1. HfCaSr₅O₈ (space group Immm): HSE (remark: doubtful: it includes the strain energy of another functional's geometry) excess enthalpy over a mechanical mixture of Fm-3m Sr₆HfO₈ and Fm-3m Ca₆HfO₈ 12.25 meV/atom